{"formula": "Zr4Al3", "sg": "P6/mmm", "case": "0.2 at.% excess Zr", "xc": "r²SCAN + dilute-defect thermodynamics", "remark": "this method missed its lab check on diffusion in compounds; a lower path may exist; uses lower magnetic states in which it wasn't relaxed", "effective activation energy for diffusion along c via the Zr antisite-vacancy pair at 300 °C (formation + migration) [eV]": 6.26, "effective activation energy for divacancy-mediated diffusion along the c axis at 300 °C (formation + migration) [eV]": 6.30}
{"formula": "Al3Zr", "sg": "I4/mmm", "case": "0.2 at.% excess Zr, D023 structure", "xc": "RPBE + dilute-defect thermodynamics", "remark": "the same calculation in r2SCAN missed its lab check on diffusion in compounds; may not be converged with the cell's size", "effective activation energy for diffusion along c via the Zr antisite-vacancy pair at 300 °C (formation + migration) [eV]": 3.07}